interstitial H near the interface of amorphous HfO2 on amorphous Al2O3, 5.8 Å into the amorphous HfO2 from interface 1, bonded to 1 O at charge +1, bonded to 3 Hf at charge -1 by HISS (remark: one site in one model; a metastable level in HSE06; the H stays a proton, with its electrons on the stack's own atoms; the same calculation in HSE06 missed its lab check) => +1/0 trap level above the valence band edge of amorphous HfO2 5.49 eV